DFT results

We ran r2SCAN ΔSCF on O on F's site next to a vacancy of F in CaF2 [Fm-3m] (charge 0, atom: Ca with 1 O at 2.21 Å and 6 F at 2.31 to 2.42 Å, 2.2 Å from the defect) (remark: such values missed their lab check, which had only other elements) and found that its ΔBE(Ca 2p) vs. defect-free bulk is -1.08 eV, its initial-state Ca 2p binding-energy shift with respect to the pristine crystal is -0.71 eV and its final-state contribution to the Ca 2p core-level shift relative to the perfect crystal is -0.37 eV.